{"formula": "Re4Os5B", "sg": "P-6m2", "xc": "r²SCAN", "ΔH_f [eV atom⁻¹]": -0.12}
{"formula": "vanadium dioxide(M1)", "xc": "r²SCAN+U", "D_calc [g/cm³]": 4.65, "signed distance to the hull of all other phases (positive above) [meV per atom]": 9, "experiment": "density 4.65 g/cm³ (monoclinic, X-ray density)"}
{"formula": "Sr2Bi3RuO12", "sg": "P-1", "xc": "r²SCAN", "D_calc [g/cm³]": 7.15, "signed distance to the hull of all other phases (positive above) [meV per atom]": 46, "cohesive energy per atom [eV atom⁻¹]": 4.33}
{"formula": "Mo4O11", "sg": "Pc", "xc": "r²SCAN+U", "shear modulus [GPa]": 30, "E [GPa]": 69}
{"formula": "AlSi3N5", "sg": "Pna2_1", "xc": "r²SCAN", "V/N [A^3/atom]": 10.7}
{"formula": "La2Co3Ni7", "sg": "P6/mmm", "xc": "r²SCAN", "shear modulus [GPa]": 37, "E [GPa]": 102}
{"formula": "Sr2La2O5", "sg": "P2_1/m", "xc": "r²SCAN", "calculated E_g (direct) [eV]": 3.71}
{"formula": "CoHf2O5", "sg": "Cc", "xc": "r²SCAN+U", "ΔH_f [eV atom⁻¹]": -3.16}
{"formula": "LiMnSe2", "sg": "Fd-3m", "xc": "r²SCAN", "site magnetic moment (max.) [μ_B]": 4.01, "magnetization [T]": 0.62, "Fermi-level spin polarization magnitude [%]": 100, "magnetic energy difference ΔE = E_other − E_FM (lowest-energy other order) [meV per magnetic atom]": 33}
{"formula": "LiBa2BrO6", "sg": "P-3m1", "xc": "r²SCAN", "calculated band gap [eV]": 1.79}
{"formula": "Ti2TaS5", "sg": "P-3m1", "xc": "r²SCAN+rVV10", "remark": "the magnetic order is undecided", "magnetic moment per atom [Bohr magnetons per atom]": 0.03}
{"formula": "CuGaO3", "sg": "Immm", "xc": "r²SCAN", "magnetic moment per atom [Bohr magnetons per atom]": 0.00}
{"formula": "1T-hafnium disulfide", "case": "spin-paired calculation", "xc": "r²SCAN+rVV10", "ΔH_f [eV atom⁻¹]": -1.81}
{"formula": "TaMn3C", "sg": "Pm-3m", "xc": "r²SCAN", "site magnetic moment (max.) [μ_B]": 2.24, "magnetization [T]": 0.13, "Fermi-level spin polarization magnitude [%]": 14}
{"formula": "MnCr5N3", "sg": "Cm", "xc": "PBEsol", "site magnetic moment (max.) [μ_B]": 1.33, "magnetization [T]": 0.14, "Fermi-level spin polarization magnitude [%]": 6, "magnetic energy difference ΔE = E_other − E_FM (lowest-energy other order) [meV per magnetic atom]": 10}
{"formula": "In12P10S3 (010) surface", "sg": "Cc", "xc": "r²SCAN+rVV10", "specific surface energy [J/m^2]": 0.47}